Calculated properties

Q: What does r2SCAN with spin-orbit coupling give for AsInPt2 (P-6m2, #187)?
A: The mean spin splitting at the Fermi level in r2SCAN is 176 meV.